Computed values

non-crystalline SiO2 with 4.1 surface OH groups per square nanometer, reaction O-[C3H9Si]* + Mo(NMe2)4 → O-Mo(NMe2)3* + [C3H9Si]NMe2 (Mo(NMe2)4 = tetrakis(dimethylamido)molybdenum) at a full inhibitor layer of (dimethylamino)trimethylsilane (bound by SiMe3(NMe2) + H* → SiC3H9* + C2H7N; 2.8 per nm²), less one molecule per cell,, 1.45 nm² periodic slab model by rev-vdW-DF2//r²SCAN+rVV10 (remark: not checked against measurements; one patch of a glass that a learned potential made; the separated products may be too high; the slab has a lower form) → reaction energy between isolated reactants and isolated products 0.42 eV
the reaction CHNH* → HCN* + H* on Mo(321) by optB88-vdW//rev-vdW-DF2 (remark: not checked against measurements) → reaction energy with each species adsorbed separately -0.79 eV